Relaxed structures from a DFT study of interstitial Ag at the Zn core of the 30° Shockley partial in ZnS (F-43m)

They can include metastable forms and reference structures, such as a clean host or a free molecule. Learned potentials proposed many of the starting structures, and made any amorphous part.

Carriers that the clean core traps (288 S and 288 Zn atoms, charge -1, net moment 1 μB), relaxed in r2SCAN:
576
Lattice="20.4859 -18.6917 0.9476 19.2474 18.6917 -1.1336 0 0 15.2456" pbc="T T T"
Zn 12.668 9.678 -0.46
Zn 25.903 9.764 -0.527
S 12.693 12.033 -0.456
S 25.896 12.074 -0.486
S 21.554 5.833 -0.369
Zn 17.109 6.578 -0.366
Zn 23.737 6.632 -0.427
S 17.1 8.921 -0.397
S 23.713 8.955 -0.443
Zn 19.302 9.708 -0.393
S 19.315 12.044 -0.37
Zn 14.909 12.799 -0.382
Zn 21.519 12.844 -0.4
Zn 21.618 3.503 -0.287
S 21.553 15.174 -0.332
Zn 17.178 15.936 -0.292
Zn 19.606 0.386 -0.102
Zn 12.993 0.327 -0.025
Zn 17.558 -2.728 0.087
Zn 24.195 -2.733 0.104
S 15.39 -3.519 0.166
S 28.753 -3.443 0.21
Zn 28.74 -5.815 0.303
S 13.265 -6.656 0.36
Zn 11.036 -2.733 0.391
Zn 8.857 -5.839 0.558
S 8.84 -3.542 0.642
S 35.444 -3.548 0.638
Zn 30.987 -2.717 0.571
Zn 4.517 -2.707 0.747
S 37.78 -0.414 0.766
Zn 35.608 0.379 0.817
S 4.584 -0.374 0.853
S 31.122 -0.376 0.883
Zn 2.424 0.411 0.921
Zn 9.138 0.307 0.964
S 35.748 2.709 0.998
Zn 4.836 3.517 1.098
S 9.326 2.676 1.221
Zn 31.428 3.577 1.151
S 31.443 5.886 1.197
S 29.229 2.869 1.348
Zn 7.123 6.595 1.253
S 11.561 5.761 1.413
Zn 27.022 6.688 1.353
S 27.01 8.994 1.368
Zn 24.813 12.869 1.432
Zn 11.574 3.373 1.462
S 18.242 5.821 1.546
S 24.853 5.852 1.472
Zn 13.766 6.544 1.492
Zn 20.434 6.606 1.536
S 13.777 8.902 1.453
S 20.413 8.938 1.511
Zn 15.983 9.682 1.506
Zn 22.609 9.736 1.469
S 16.008 12.028 1.524
S 22.611 12.062 1.498
Zn 18.216 12.817 1.539
S 16.119 2.706 1.603
S 22.737 2.719 1.624
Zn 18.304 3.484 1.627
Zn 24.902 3.529 1.554
S 18.262 15.155 1.607
Zn 20.475 15.96 1.583
S 27.221 -0.413 1.737
S 20.724 -0.399 1.817
Zn 16.313 0.372 1.814
Zn 22.892 0.392 1.791
S 14.168 -0.413 1.885
Zn 29.258 0.626 1.902
S 23.086 -15.943 2.032
S 18.686 -3.508 2.001
S 25.342 -3.501 2.027
Zn 20.869 -2.729 1.978
Zn 18.703 -15.177 2.07
S 18.764 -12.845 2.135
S 25.376 -12.827 2.119
Zn 20.97 -12.055 2.105
S 20.986 -9.719 2.122
Zn 23.193 -8.945 2.125
S 16.556 -6.621 2.149
S 23.182 -6.605 2.087
Zn 18.743 -5.835 2.089
Zn 25.388 -5.844 2.123
Zn 14.261 -2.731 2.068
Zn 27.548 -2.729 2.064
Zn 14.4 -12.051 2.224
S 27.623 -9.735 2.19
Zn 16.582 -8.941 2.171
S 29.851 -6.61 2.226
S 14.391 -9.738 2.256
Zn 29.838 -8.977 2.28
Zn 12.159 -5.871 2.273
S 12.125 -3.584 2.26
Zn 9.97 -8.937 2.399
S 9.954 -6.633 2.446
Zn 32.075 -5.879 2.392
S 32.121 -3.529 2.459
Zn 34.354 -2.77 2.549
S 5.58 -3.506 2.639
Zn 7.796 -2.695 2.568
S 34.517 -0.43 2.713
Zn 38.88 0.392 2.683
S 1.32 -0.392 2.819
S 7.835 -0.388 2.75
Zn 5.706 0.408 2.764
Zn 32.357 0.37 2.781
Zn 34.677 3.508 2.914
S 5.931 2.748 3.004
S 32.482 2.708 3.021
Zn 8.202 3.437 3.112
Zn 30.345 6.673 3.115
S 8.221 5.809 3.166
Zn 28.15 3.656 3.271
S 28.133 5.949 3.253
Zn 10.447 6.547 3.301
S 10.455 8.918 3.252
Zn 25.904 9.763 3.286
S 25.896 12.074 3.327
S 12.764 2.668 3.409
S 26.022 2.735 3.45
S 14.91 5.802 3.409
S 21.555 5.833 3.443
Zn 17.109 6.579 3.445
Zn 23.74 6.632 3.381
S 17.1 8.921 3.414
S 23.714 8.955 3.369
Zn 12.668 9.677 3.352
Zn 19.301 9.709 3.418
S 12.692 12.031 3.355
S 19.315 12.044 3.441
Zn 14.908 12.799 3.431
Zn 21.519 12.844 3.411
S 19.441 2.716 3.545
Zn 14.953 3.452 3.487
Zn 21.619 3.503 3.523
S 21.552 15.175 3.479
Zn 17.178 15.936 3.521
S 10.932 -0.541 3.7
S 17.444 -0.4 3.734
S 23.998 -0.401 3.717
Zn 19.609 0.387 3.711
Zn 26.154 0.399 3.659
Zn 12.992 0.327 3.786
Zn 21.997 -15.167 3.942
S 22.002 -3.503 3.896
Zn 17.56 -2.727 3.9
Zn 24.197 -2.732 3.913
S 19.782 -15.964 3.968
S 22.065 -12.828 4.008
Zn 17.677 -12.058 4.048
Zn 24.282 -12.054 4.024
S 24.306 -9.707 4.035
Zn 19.881 -8.943 4.028
S 19.862 -6.611 3.997
S 26.53 -6.59 4.039
Zn 22.059 -5.837 3.986
S 15.391 -3.518 3.978
S 28.763 -3.43 4.007
S 15.479 -12.858 4.116
S 17.683 -9.73 4.071
Zn 26.523 -8.947 4.087
Zn 15.44 -5.834 4.057
Zn 28.741 -5.805 4.11
Zn 13.287 -8.958 4.171
S 13.266 -6.654 4.171
Zn 11.036 -2.732 4.202
S 11.081 -9.711 4.291
Zn 8.857 -5.839 4.369
Zn 31.014 -2.76 4.367
S 8.84 -3.542 4.453
S 35.444 -3.549 4.455
Zn 29.254 0.624 4.542
Zn 4.517 -2.707 4.558
S 37.782 -0.414 4.584
Zn 35.609 0.377 4.637
S 4.584 -0.374 4.665
S 31.287 -0.437 4.709
Zn 2.423 0.411 4.732
Zn 9.137 0.307 4.775
S 35.749 2.709 4.809
Zn 4.835 3.518 4.909
Zn 31.448 3.579 4.933
S 9.326 2.676 5.032
S 31.45 5.887 5.001
S 29.259 2.858 5.15
Zn 7.123 6.596 5.064
S 11.561 5.761 5.224
Zn 27.022 6.69 5.172
S 27.01 8.996 5.185
Zn 24.812 12.869 5.244
Zn 11.574 3.373 5.273
Zn 24.904 3.531 5.338
S 24.853 5.854 5.284
Zn 13.766 6.544 5.304
Zn 20.434 6.607 5.345
S 13.776 8.902 5.266
S 20.413 8.939 5.322
Zn 15.983 9.681 5.317
Zn 22.609 9.736 5.28
S 16.008 12.027 5.336
S 22.61 12.062 5.31
S 16.119 2.707 5.414
S 22.74 2.722 5.436
Zn 18.303 3.486 5.437
S 18.241 5.823 5.357
Zn 18.217 12.816 5.351
S 18.263 15.155 5.42
Zn 20.475 15.961 5.395
S 20.727 -0.397 5.633
S 27.383 -0.35 5.565
Zn 16.313 0.373 5.625
Zn 22.893 0.395 5.607
S 14.167 -0.412 5.696
S 23.085 -15.943 5.844
S 18.688 -3.506 5.813
S 25.369 -3.478 5.833
Zn 20.871 -2.727 5.789
Zn 18.704 -15.176 5.881
S 18.766 -12.843 5.947
S 25.376 -12.827 5.931
Zn 20.972 -12.052 5.917
S 20.991 -9.715 5.933
Zn 23.197 -8.938 5.936
S 23.192 -6.595 5.897
Zn 18.745 -5.833 5.9
Zn 25.399 -5.826 5.93
Zn 14.261 -2.73 5.88
Zn 27.573 -2.683 5.856
Zn 14.406 -12.049 6.031
S 27.623 -9.734 6.002
Zn 16.584 -8.94 5.981
S 16.558 -6.619 5.96
S 29.85 -6.608 6.035
S 14.394 -9.737 6.066
Zn 29.838 -8.976 6.09
Zn 12.159 -5.87 6.084
S 12.126 -3.583 6.072
Zn 9.971 -8.936 6.209
Zn 32.077 -5.89 6.207
S 9.954 -6.632 6.258
S 32.122 -3.539 6.282
Zn 34.353 -2.769 6.365
Zn 7.795 -2.694 6.38
S 5.58 -3.506 6.451
S 34.513 -0.426 6.545
Zn 38.883 0.392 6.498
S 1.322 -0.392 6.632
S 7.835 -0.387 6.562
Zn 5.706 0.408 6.575
Zn 32.367 0.42 6.604
Zn 34.693 3.517 6.725
S 5.931 2.748 6.815
S 32.488 2.735 6.832
Zn 8.202 3.438 6.923
Zn 30.347 6.667 6.916
Zn 28.14 3.615 7.043
S 8.221 5.81 6.978
S 28.142 5.916 7.061
Zn 10.447 6.547 7.113
S 10.455 8.919 7.062
Zn 25.903 9.766 7.1
S 25.896 12.075 7.139
S 12.764 2.668 7.221
S 14.909 5.803 7.221
Zn 23.737 6.633 7.19
S 17.1 8.921 7.226
S 23.713 8.956 7.18
Zn 12.668 9.675 7.166
Zn 19.301 9.709 7.229
S 12.694 12.03 7.172
Zn 14.909 12.797 7.243
Zn 21.519 12.844 7.223
S 26.012 2.748 7.258
Zn 14.952 3.453 7.298
Zn 21.617 3.507 7.33
S 21.553 5.835 7.254
Zn 17.108 6.579 7.256
S 19.314 12.045 7.253
S 21.552 15.175 7.292
Zn 17.179 15.935 7.334
Zn 26.188 0.433 7.417
S 19.441 2.717 7.356
S 10.932 -0.541 7.511
S 17.444 -0.4 7.546
S 24.039 -0.393 7.518
Zn 19.607 0.388 7.522
Zn 12.992 0.328 7.597
S 22.014 -3.496 7.705
Zn 17.56 -2.726 7.711
Zn 24.21 -2.728 7.716
S 19.782 -15.963 7.781
Zn 21.998 -15.166 7.754
S 22.065 -12.827 7.819
Zn 24.282 -12.053 7.835
S 24.306 -9.706 7.846
Zn 19.884 -8.939 7.839
S 19.867 -6.607 7.807
S 26.529 -6.587 7.85
Zn 22.064 -5.832 7.795
S 15.391 -3.518 7.789
S 28.753 -3.433 7.818
S 15.482 -12.851 7.928
Zn 17.681 -12.054 7.859
S 17.686 -9.726 7.882
Zn 26.522 -8.946 7.898
Zn 15.44 -5.834 7.868
Zn 28.74 -5.81 7.919
Zn 13.287 -8.96 7.98
S 13.266 -6.655 7.982
Zn 11.035 -2.732 8.013
S 11.08 -9.717 8.1
Zn 8.857 -5.839 8.181
Zn 30.991 -2.774 8.174
S 8.84 -3.542 8.265
S 35.445 -3.549 8.269
Zn 4.517 -2.707 8.37
S 37.785 -0.415 8.4
S 4.584 -0.373 8.477
S 31.201 -0.409 8.484
Zn 2.424 0.411 8.546
Zn 35.616 0.381 8.456
Zn 9.137 0.308 8.586
S 35.75 2.712 8.625
Zn 4.835 3.518 8.72
Zn 31.468 3.593 8.748
S 9.326 2.676 8.844
S 31.446 5.892 8.814
Zn 29.257 0.624 8.891
Zn 7.123 6.596 8.875
S 29.254 2.869 8.964
S 11.561 5.762 9.036
Zn 27.026 6.681 8.973
S 27.012 8.987 8.993
Zn 11.574 3.373 9.085
S 24.853 5.856 9.094
Zn 13.766 6.544 9.116
S 13.777 8.903 9.079
S 20.412 8.939 9.133
Zn 15.983 9.681 9.13
Zn 22.608 9.737 9.091
S 16.008 12.027 9.15
S 22.611 12.062 9.121
Zn 24.812 12.87 9.056
S 16.118 2.707 9.225
S 22.736 2.721 9.244
Zn 18.301 3.486 9.247
Zn 24.894 3.537 9.154
S 18.24 5.823 9.168
Zn 20.432 6.608 9.157
Zn 18.217 12.816 9.163
S 18.263 15.154 9.234
Zn 20.475 15.96 9.208
S 20.736 -0.396 9.437
S 27.319 -0.383 9.395
Zn 16.311 0.373 9.435
Zn 22.904 0.396 9.404
S 14.166 -0.413 9.507
S 18.691 -3.504 9.623
S 25.362 -3.483 9.648
Zn 20.874 -2.727 9.598
S 23.085 -15.943 9.656
Zn 18.707 -15.175 9.695
S 25.376 -12.826 9.742
Zn 20.972 -12.052 9.728
S 20.99 -9.715 9.745
Zn 23.196 -8.939 9.748
S 23.189 -6.597 9.709
Zn 18.746 -5.832 9.71
Zn 25.396 -5.834 9.744
Zn 14.26 -2.731 9.691
Zn 27.574 -2.739 9.688
S 18.766 -12.842 9.759
Zn 14.407 -12.046 9.842
S 27.623 -9.733 9.813
Zn 16.585 -8.939 9.792
S 16.558 -6.618 9.771
S 29.849 -6.606 9.846
S 14.393 -9.735 9.877
Zn 29.838 -8.976 9.901
Zn 12.159 -5.872 9.895
S 12.125 -3.584 9.882
Zn 9.971 -8.939 10.019
Zn 32.074 -5.882 10.018
S 9.954 -6.635 10.069
S 32.112 -3.523 10.09
Zn 34.349 -2.771 10.175
Zn 7.796 -2.694 10.191
S 5.58 -3.505 10.262
S 34.486 -0.425 10.347
Zn 38.882 0.393 10.314
S 1.321 -0.392 10.445
S 7.836 -0.388 10.373
Zn 5.707 0.408 10.387
Zn 32.348 0.422 10.411
Zn 34.691 3.517 10.539
S 5.932 2.748 10.626
S 32.48 2.735 10.646
Zn 8.203 3.438 10.735
Zn 30.348 6.67 10.735
S 8.221 5.81 10.788
Zn 28.122 3.627 10.883
S 28.14 5.919 10.872
Zn 10.447 6.548 10.924
S 10.455 8.92 10.874
Zn 25.904 9.762 10.908
S 25.896 12.073 10.949
S 12.764 2.668 11.032
S 14.91 5.802 11.033
Zn 23.735 6.635 11.002
S 17.101 8.92 11.038
S 23.713 8.957 10.991
Zn 12.667 9.681 10.977
Zn 19.302 9.708 11.041
S 12.69 12.038 10.983
Zn 21.52 12.844 11.035
S 26.004 2.745 11.07
Zn 14.953 3.452 11.111
Zn 21.613 3.506 11.14
S 21.552 5.835 11.064
Zn 17.108 6.578 11.068
S 19.316 12.043 11.064
Zn 14.907 12.8 11.055
S 21.554 15.174 11.102
Zn 17.175 15.937 11.145
S 19.438 2.716 11.165
S 10.932 -0.542 11.323
S 24.019 -0.4 11.33
Zn 19.606 0.387 11.326
Zn 26.155 0.437 11.274
S 17.443 -0.401 11.354
Zn 12.992 0.327 11.409
S 22.008 -3.499 11.517
Zn 17.559 -2.727 11.521
Zn 24.204 -2.735 11.535
S 19.782 -15.963 11.595
Zn 21.998 -15.167 11.566
S 22.064 -12.827 11.631
Zn 24.282 -12.054 11.647
S 19.864 -6.609 11.619
Zn 22.061 -5.836 11.608
S 15.391 -3.518 11.6
S 28.751 -3.441 11.642
S 15.478 -12.852 11.74
Zn 17.679 -12.055 11.671
S 17.684 -9.727 11.694
S 24.305 -9.707 11.658
Zn 19.882 -8.941 11.651
Zn 26.522 -8.949 11.71
S 26.527 -6.59 11.663
Zn 15.44 -5.835 11.679
Zn 28.74 -5.821 11.736
Zn 13.286 -8.959 11.793
S 13.265 -6.655 11.793
Zn 11.035 -2.733 11.825
S 11.079 -9.716 11.912
Zn 8.857 -5.84 11.992
Zn 30.989 -2.768 11.995
S 8.84 -3.543 12.076
S 35.439 -3.545 12.08
Zn 4.518 -2.706 12.181
S 37.768 -0.413 12.208
S 4.586 -0.373 12.288
S 31.181 -0.401 12.296
Zn 35.594 0.38 12.268
Zn 9.138 0.307 12.398
Zn 2.426 0.411 12.356
S 35.743 2.711 12.437
Zn 4.836 3.518 12.532
Zn 31.462 3.59 12.574
S 31.443 5.89 12.629
S 9.326 2.676 12.655
Zn 7.124 6.595 12.687
Zn 29.248 0.624 12.791
S 29.247 2.87 12.782
S 11.561 5.762 12.847
Zn 27.023 6.683 12.79
S 27.011 8.989 12.803
Zn 11.574 3.373 12.896
S 24.85 5.858 12.904
Zn 13.766 6.544 12.927
S 13.777 8.903 12.888
S 20.413 8.938 12.945
Zn 15.984 9.681 12.94
Zn 22.608 9.736 12.904
S 22.611 12.061 12.933
Zn 24.812 12.869 12.866
S 16.119 2.706 13.037
Zn 24.886 3.54 12.974
S 18.241 5.821 12.98
Zn 20.433 6.606 12.97
S 16.009 12.027 12.958
Zn 18.217 12.816 12.973
S 18.264 15.154 13.041
Zn 20.476 15.96 13.017
S 22.729 2.72 13.053
Zn 18.303 3.484 13.061
S 20.72 -0.4 13.246
S 27.3 -0.391 13.206
Zn 16.313 0.372 13.246
Zn 22.884 0.394 13.218
S 14.167 -0.413 13.318
S 18.686 -3.507 13.434
Zn 20.869 -2.73 13.411
S 23.086 -15.943 13.467
Zn 18.702 -15.176 13.506
Zn 20.97 -12.054 13.54
S 23.187 -6.6 13.521
Zn 18.743 -5.835 13.522
S 25.355 -3.487 13.463
Zn 14.26 -2.731 13.502
Zn 27.567 -2.745 13.515
S 18.763 -12.844 13.57
S 25.377 -12.827 13.553
S 20.988 -9.717 13.556
S 27.624 -9.735 13.624
Zn 16.582 -8.94 13.604
Zn 23.194 -8.942 13.56
S 16.556 -6.62 13.583
Zn 25.393 -5.838 13.559
Zn 14.404 -12.047 13.657
S 14.391 -9.737 13.69
Zn 29.839 -8.978 13.714
S 29.849 -6.609 13.661
Zn 12.159 -5.872 13.707
S 12.125 -3.585 13.694
Zn 9.97 -8.939 13.833
Zn 32.071 -5.873 13.833
S 9.954 -6.635 13.88
S 32.104 -3.515 13.909
Zn 34.341 -2.766 13.988
Zn 7.796 -2.695 14.002
S 5.58 -3.506 14.073
Zn 38.882 0.392 14.116
S 7.836 -0.388 14.185
S 34.467 -0.42 14.159
Zn 5.707 0.408 14.199
S 1.321 -0.392 14.252
Zn 32.315 0.415 14.268
S 5.932 2.748 14.438
Zn 34.68 3.515 14.354
S 32.473 2.735 14.467
Zn 8.203 3.437 14.546
S 8.221 5.809 14.6
Zn 30.342 6.666 14.555
Zn 28.12 3.618 14.717
S 28.135 5.918 14.682
Zn 10.447 6.547 14.736
S 10.455 8.918 14.686
S 12.764 2.667 14.844
S 14.91 5.802 14.844
S 25.994 2.744 14.877
Zn 14.954 3.452 14.922
S 19.441 2.715 14.979
S 10.933 -0.542 15.134
S 23.995 -0.401 15.134
Zn 26.14 0.435 15.083
S 17.442 -0.401 15.167
S 22.001 -3.503 15.329
S 19.783 -15.964 15.403
Zn 21.998 -15.167 15.376
S 22.064 -12.829 15.442
S 19.861 -6.612 15.43
Zn 22.058 -5.838 15.42
Zn 17.676 -12.057 15.483
Zn 24.281 -12.055 15.458
S 17.682 -9.729 15.505
S 24.305 -9.709 15.469
Zn 26.522 -8.951 15.521
Zn 19.88 -8.944 15.463
S 26.527 -6.593 15.474
Zn 15.439 -5.836 15.492
S 15.476 -12.853 15.552
Zn 13.285 -8.961 15.606
S 11.078 -9.718 15.725
